InCo2Zn (space group P4/mmm) by LDA => D(E) averaged from about 0.2 eV below to about 0.2 eV above E_F 0.729 states/eV per atom, average Fermi velocity 2.912 10⁵ m/s
Pd7Ti (space group I4/mmm) by HSE06 => D(E) averaged from about 0.2 eV below to about 0.2 eV above E_F 0.485 states/eV per atom
hexagonal Pd2Ge (space group P-62m), +3.6% shear strain between [0001] and [11-20] by HSE06 => D(E) averaged from about 0.2 eV below to about 0.2 eV above E_F 0.188 states/eV per atom, elastic strain energy 5.471 meV per atom, shearing stress 3.250 GPa
BaNiSn3 (space group I4mm), +1% biaxial strain in the (001) plane by vdW-DF-cx => D(E) averaged from about 0.2 eV below to about 0.2 eV above E_F 0.385 states/eV per atom, elastic strain energy 1.985 meV per atom, average of the two in-plane principal stresses (tension taken as positive) 1.127 GPa
Al3Ru2Ni (space group P-3m1) by r²SCAN => D(E) averaged from about 0.2 eV below to about 0.2 eV above E_F 0.218 states/eV per atom, free-carrier plasma energy averaged over all directions 5.224 eV, unscreened plasma energy in the basal plane 5.388 eV, c-axis unscreened plasma energy 4.879 eV, ⟨ρλ⟩ (orientational average) 14.38 10⁻¹⁶ Ω m², in-plane ρλ product 13.73 10⁻¹⁶ Ω m²
NiRh3Ca2 (space group R-3m), -1% [1-100] uniaxial strain by PBEsol => D(E) averaged from about 0.2 eV below to about 0.2 eV above E_F 0.898 states/eV per atom, elastic strain energy 0.812 meV per atom, σ (uniaxial, tension positive) -1.590 GPa
Zr3S5Te (space group P3m1), -1.5% uniaxial strain along [11-20] by HSE06+D3(BJ) => D(E) averaged from about 0.2 eV below to about 0.2 eV above E_F 0.158 states/eV per atom, elastic strain energy 2.060 meV per atom, σ (uniaxial, tension positive) -1.879 GPa
Ir2Si (space group Fm-3m) by TM => D(E) averaged from about 0.2 eV below to about 0.2 eV above E_F 0.814 states/eV per atom, average Fermi velocity 6.548 10⁵ m/s
Zn2YGe (space group P4/mmm), (001) plane strained biaxially by +0.8% by HSE06 => D(E) averaged from about 0.2 eV below to about 0.2 eV above E_F 0.235 states/eV per atom, average Fermi velocity 10.71 10⁵ m/s, elastic strain energy 1.453 meV per atom, average of the two in-plane principal stresses (tension taken as positive) 1.499 GPa
InAg5Sr (space group I-4m2) by MS-B86bl => D(E) averaged from about 0.2 eV below to about 0.2 eV above E_F 0.366 states/eV per atom
MgHfZrAg (space group P4mm) by mBEEF => D(E) averaged from about 0.2 eV below to about 0.2 eV above E_F 0.396 states/eV per atom, average Fermi velocity 4.952 10⁵ m/s
MgCo (space group Pm-3m) by optPBE-vdW => D(E) averaged from about 0.2 eV below to about 0.2 eV above E_F 1.654 states/eV per atom, average Fermi velocity 2.322 10⁵ m/s, spin polarization P close to the Fermi level -80.55 %, largest atomic spin magnetic moment 0.728 μ_B
InSc2La (space group P4/mmm), with the lattice vectors of LaY2In by HSE06 => D(E) averaged from about 0.2 eV below to about 0.2 eV above E_F 0.923 states/eV per atom, average Fermi velocity 2.779 10⁵ m/s
Ga2V2Y (space group I4/mmm), under 20 GPa by GAM => D(E) averaged from about 0.2 eV below to about 0.2 eV above E_F 0.722 states/eV per atom
Al6CuTi (space group P4/mmm) by HSE06 => D(E) averaged from about 0.2 eV below to about 0.2 eV above E_F 0.439 states/eV per atom
AlB2-type scandium diboride by LDA => D(E) averaged from about 0.2 eV below to about 0.2 eV above E_F 0.306 states/eV per atom, average Fermi velocity 6.058 10⁵ m/s
Ag4PdSr (space group P-6m2), with the lattice vectors of SrPdCu4 by HSE12s => D(E) averaged from about 0.2 eV below to about 0.2 eV above E_F 0.245 states/eV per atom
RuSrBa2O6 (space group I4/m), (001) plane strained biaxially by -1% by PBEsol (remark: not the ground state) => D(E) averaged from about 0.2 eV below to about 0.2 eV above E_F 0.520 states/eV per atom, spin polarization P close to the Fermi level 89.61 %, largest atomic spin magnetic moment 1.045 μ_B, elastic strain energy 1.708 meV per atom, average of the two in-plane principal stresses (tension taken as positive) -1.960 GPa
NiPtRuW (space group I-4m2) by PBEsol => D(E) averaged from about 0.2 eV below to about 0.2 eV above E_F 0.925 states/eV per atom, average Fermi velocity 3.178 10⁵ m/s, arithmetic mean of the Voigt and Reuss shear moduli 140.3 GPa, isotropic Young's modulus in the Voigt–Reuss–Hill (VRH) scheme 365.9 GPa, elastic tensor component C11 420.1 GPa, elastic tensor component C12 255.0 GPa
SnTi2N (space group R-3m) by HSE06 => D(E) averaged from about 0.2 eV below to about 0.2 eV above E_F 0.478 states/eV per atom, average Fermi velocity 5.378 10⁵ m/s
Sc3PdC (space group I4/mcm) by r²SCAN => D(E) averaged from about 0.2 eV below to about 0.2 eV above E_F 0.935 states/eV per atom
W3Ru (space group Immm) by PBEsol => D(E) averaged from about 0.2 eV below to about 0.2 eV above E_F 0.821 states/eV per atom, average Fermi velocity 4.335 10⁵ m/s
Ca2Pt3Sb (space group R-3m) by PBEsol => D(E) averaged from about 0.2 eV below to about 0.2 eV above E_F 0.430 states/eV per atom, arithmetic mean of the Voigt and Reuss shear moduli 55.95 GPa, isotropic Young's modulus in the Voigt–Reuss–Hill (VRH) scheme 146.1 GPa, elastic tensor component C11 213.4 GPa, elastic tensor component C12 73.30 GPa, elastic tensor component C13 83.39 GPa
AlCoIrZr (space group F-43m) by mBEEF => D(E) averaged from about 0.2 eV below to about 0.2 eV above E_F 0.255 states/eV per atom, average Fermi velocity 5.015 10⁵ m/s, spin polarization P close to the Fermi level 99.88 %, largest atomic spin magnetic moment 1.352 μ_B
Au2InSn (space group I-4m2) by r²SCAN => D(E) averaged from about 0.2 eV below to about 0.2 eV above E_F 0.346 states/eV per atom, average Fermi velocity 10.51 10⁵ m/s, free-carrier plasma energy averaged over all directions 7.514 eV, unscreened plasma energy in the basal plane 7.549 eV, c-axis unscreened plasma energy 7.444 eV, ⟨ρλ⟩ (orientational average) 10.66 10⁻¹⁶ Ω m²
Ta2V3 (space group Fmmm) by r2SCAN+SOC => D(E) averaged from about 0.2 eV below to about 0.2 eV above E_F 1.326 states/eV per atom
lanthanum aluminum germanide (LaAlGe) (space group I4_1md) by r2SCAN+rVV10 => D(E) averaged from about 0.2 eV below to about 0.2 eV above E_F 0.176 states/eV per atom
Sn2NiInPd (space group P3m1) by rMS-RPBEl => D(E) averaged from about 0.2 eV below to about 0.2 eV above E_F 0.521 states/eV per atom
Ti2SSeTe2 (space group P3m1) by HSE06 => D(E) averaged from about 0.2 eV below to about 0.2 eV above E_F 0.256 states/eV per atom
MoNb2Ta (space group Immm), with the lattice vectors of HfNb2Mo by AM05 => D(E) averaged from about 0.2 eV below to about 0.2 eV above E_F 1.012 states/eV per atom, average Fermi velocity 4.458 10⁵ m/s
Mo2VTa2 (space group R-3m) by optB88-vdW => D(E) averaged from about 0.2 eV below to about 0.2 eV above E_F 0.835 states/eV per atom
TaHf3C4 (space group Pmmm) by r²SCAN => D(E) averaged from about 0.2 eV below to about 0.2 eV above E_F 0.177 states/eV per atom